First-principles data

Q: What does GGA-PBEsol give for ordered W$_{0.375}$Mo$_{0.625}$ (space group Imm2) (remark: without LO-TO splitting)?
A: The maximum zone-center phonon frequency (no LO-TO splitting) is 266 cm^-1.

Task: estimate the PET-OMat-S (machine-learned potential) result for Ti3Cu2Al (space group P4/mmm) (remark: without LO-TO splitting).
Answer: maximum zone-center phonon frequency (no LO-TO splitting) 314 cm^-1